DFT results

A surface Si atom (bonded to 3 N, and to Br of the adsorbate; 0.4 Å above the adsorbate-free surface's top heavy atom) beside reacted HBr (split into Br (on Si) and H (on N)) on bare β-Si3N4(10-10) (coverage 0.76 per nm²) was studied in PBEsol ΔSCF on r²SCAN+rVV10 geometries (remark: its lab check passed, but had no case like this; other products may be lower), where its BE(Si 2p3/2) relative to E_vac of the surface prior to adsorption (single-line experimental calibration) equals 107.87 eV and its ΔBE(Si 2p3/2) vs. the substrate peak equals 0.60 eV. Within r²SCAN ΔSCF on r²SCAN+rVV10 geometries, a Si atom (bonded to 3 H and N, and to 2 Ni of the surface) of intact adsorbed SiH3(NMe2) on clean NiSi(010) (Pnma setting, b the shortest axis) (adsorbed at an areal density of 0.89/nm²) (remark: its lab check passed, but had no case like this; the thin slab distorts; the surface is metastable, as it has a lower form) is found to have a Si 2p3/2 BE (vs. E_F, one-point calibration to experiment) of 101.04 eV, a ΔBE(Si 2p3/2) vs. the substrate peak of 1.47 eV, a Si 2p3/2 BE shift from the substrate line (initial-state part only) of 0.81 eV and a final-state relaxation term in BE(Si 2p3/2) − BE(substrate Si 2p3/2) of 0.66 eV. A surface Si atom (bonded to 4 Si, and to Cu of the adsorbate; 1.1 Å below the adsorbate-free surface's top heavy atom) beside the adsorbed product of the step Si-H* + Cu(dmap)2 → Si-Cu(dmap)* + Hdmap (dmap = 1-dimethylamino-2-propoxo) on 2×1-reconstructed Si(100) slab with both atoms of every dimer singly H-terminated (adsorbed at an areal density of 0.85/nm²) was studied in r²SCAN ΔSCF on r²SCAN+rVV10 geometries (remark: its lab check passed, but had no case like this; the product may have lower forms), where its BE(Si 2p3/2) relative to E_vac of the surface prior to adsorption (single-line experimental calibration) equals 104.05 eV, its ΔBE(Si 2p3/2) vs. the substrate peak equals 0.20 eV, its Si 2p3/2 BE shift from the substrate line (initial-state part only) equals 0.19 eV and its final-state relaxation term in BE(Si 2p3/2) − BE(substrate Si 2p3/2) equals 0.01 eV. Within r²SCAN ΔSCF on r²SCAN+rVV10 geometries, a Si atom (in C7H18NSi, which has no bond to the surface; bonded to N and 3 C) of reacted trimethyl(pyrrolidino)silane (turned into C7H18NSi (with H from the slab, with no bond to the surface)) on hydroxylated anatase TiO2(001), with 4.7 terminal OH per nm² (coverage 0.78 per nm²) (remark: its lab check passed, but had no case like this; the real surface's full reconstruction is left out; other products may be lower) is found to have a BE(Si 2p3/2) relative to E_vac of the surface prior to adsorption (single-line experimental calibration) of 107.30 eV. Within HSE06 ΔSCF on r²SCAN+rVV10 geometries, a surface Si atom (bonded to Si and 2 Ge, and to N of the adsorbate; 0.4 Å below the adsorbate-free surface's top heavy atom) beside intact adsorbed SiMe3(NMe2) on uncovered (100) face of Si₀.₅Ge₀.₅, reconstructed into asymmetric dimers with primitive (2×2) periodicity (adsorbed at an areal density of 0.82/nm²) (remark: its lab check passed, but had no case like this; one random arrangement of the alloy) is found to have a BE(Si 2p3/2) relative to E_vac of the surface prior to adsorption (single-line experimental calibration) of 104.97 eV and a ΔBE(Si 2p3/2) vs. the substrate peak of 0.74 eV. A Si atom (bonded to 2 N and 2 C) of intact adsorbed SiMe2(NMe2)2 on amorphous HfO₂ with 6.7 F atoms/nm² (adsorbed at an areal density of 0.84/nm²) was studied in HSE06 ΔSCF on r²SCAN+rVV10 geometries (remark: its lab check passed, but had no case like this; one small patch, and a learned potential made the glass; the surface is metastable, as it has a lower form), where its BE(Si 2p3/2) relative to E_vac of the surface prior to adsorption (single-line experimental calibration) equals 107.57 eV. A surface Si atom (bonded to 4 Co and 2 Si, and to P of the adsorbate; 1.5 Å below the adsorbate-free surface's top heavy atom) beside reacted PCl3 (split into P (on Co and Si), 2 × Cl (on Si) and Cl (on Co and Si)) on bare CoSi2(111), ending in a Si-Co-Si trilayer (coverage 0.91 per nm²) was studied in PBEsol ΔSCF on r²SCAN+rVV10 geometries (remark: its lab check passed, but had no case like this; other products may be lower), where its Si 2p3/2 BE (vs. E_F, one-point calibration to experiment) equals 99.72 eV and its ΔBE(Si 2p3/2) vs. the substrate peak equals 0.14 eV. Within r²SCAN ΔSCF on r²SCAN+rVV10 geometries, a surface Si atom (bonded to 2 Si and 3 Ti, and to N of the adsorbate; 0.1 Å below the adsorbate-free surface's top heavy atom) beside intact adsorbed NH on bare (001) surface of C54-TiSi₂ (adsorbed at an areal density of 0.64/nm²) (remark: its lab check passed, but had no case like this; the thin slab distorts; the surface is metastable, as it has a lower form) is found to have a Si 2p3/2 BE (vs. E_F, one-point calibration to experiment) of 99.77 eV, a ΔBE(Si 2p3/2) vs. the substrate peak of 0.80 eV, a Si 2p3/2 BE shift from the substrate line (initial-state part only) of 0.76 eV and a final-state relaxation term in BE(Si 2p3/2) − BE(substrate Si 2p3/2) of 0.04 eV. A Si atom (in SiH3; bonded to 3 H, and to 2 Ti of the surface) of the adsorbed product of the step SiH3(NiPr2) → SiH3* + NiPr2* on clean TiN(100) (adsorbed at an areal density of 0.86/nm²) was studied in RPBE ΔSCF on r²SCAN+rVV10 geometries (remark: its lab check passed, but had no case like this; the product may have lower forms), where its Si 2p3/2 BE (vs. E_F, one-point calibration to experiment) equals 99.85 eV. A Si atom (in C3H9Si; bonded to 3 C, and to O of the surface) of reacted SiMe3F (split into C3H9Si (on O) and F (on Zr)) on bare monoclinic ZrO2(-111) (coverage 0.75 per nm²) was studied in HSE06 ΔSCF on r²SCAN+rVV10 geometries (remark: its lab check passed, but had no case like this; other products may be lower), where its BE(Si 2p3/2) relative to E_vac of the surface prior to adsorption (single-line experimental calibration) equals 105.99 eV. A surface Si atom (bonded to O and 2 N, and to O of the adsorbate; 1.9 Å below the adsorbate-free surface's top heavy atom) beside adsorbed atomic O on amorphous Si₂N₂O surface bearing 1.7 NH₂, 3.4 OH and 3.4 NH nm⁻² (adsorbed at an areal density of 0.85/nm²) was studied in PBEsol ΔSCF on r²SCAN+rVV10 geometries (remark: its lab check passed, but had no case like this; one small patch, and a learned potential made the glass; the surface is metastable, as it has a lower form; a bond of the surface opens), where its BE(Si 2p3/2) relative to E_vac of the surface prior to adsorption (single-line experimental calibration) equals 106.73 eV and its ΔBE(Si 2p3/2) vs. the substrate peak equals 0.26 eV. Within PBEsol ΔSCF on r²SCAN+rVV10 geometries, a Si atom (in a molecule with no bond to the surface; bonded to N and 3 C) of intact adsorbed SiMe3(NMe2) on (0001) surface of ruthenium with every fcc hollow occupied by one hydrogen atom (adsorbed at an areal density of 0.99/nm²) (remark: its lab check passed, but had no case like this; the hole is probably overscreened in this small cell) is found to have a Si 2p3/2 BE (vs. E_F, one-point calibration to experiment) of 100.16 eV. Within HSE06 ΔSCF on r²SCAN+rVV10 geometries, a Si atom (in Cl4Si2; bonded to 3 Cl and Si) of the adsorbed product of the step O-H* + O-Si(SiCl3)Cl2* → (O)2Si(SiCl3)Cl* + HCl (earlier: Si2Cl6 binds at O-H and loses Cl as HCl; SiCl3 = trichlorosilyl) on hydroxylated α-Al2O3(0001), with 15.3 bridging OH per nm² (coverage 0.73 per nm²) (remark: its lab check passed, but had no case like this; the product may have lower forms) is found to have a BE(Si 2p3/2) relative to E_vac of the surface prior to adsorption (single-line experimental calibration) of 107.16 eV. A surface Si atom (bonded to 3 O, and to F of the adsorbate; 0.8 Å below the adsorbate-free surface's top heavy atom) beside adsorbed atomic F on α-cristobalite SiO₂(101) surface with 4.9 single silanol groups per nm² (adsorbed at an areal density of 0.61/nm²) was studied in PBEsol ΔSCF on r²SCAN+rVV10 geometries (remark: its lab check passed, but had no case like this; at best metastable, as a reacted form is lower; a bond of the surface opens), where its BE(Si 2p3/2) relative to E_vac of the surface prior to adsorption (single-line experimental calibration) equals 108.87 eV and its ΔBE(Si 2p3/2) vs. the substrate peak equals 0.47 eV. A Si atom (in C2H7Si; bonded to H and 2 C, and to N of the surface) of reacted SiHMe3 (split into C2H7Si (on N) and CH3 (on Ga)) on clean GaN(101̄0) (adsorbed at an areal density of 1.01/nm²) was studied in HSE06 ΔSCF on r²SCAN+rVV10 geometries (remark: its lab check passed, but had no case like this; other products may be lower), where its BE(Si 2p3/2) relative to E_vac of the surface prior to adsorption (single-line experimental calibration) equals 106.10 eV.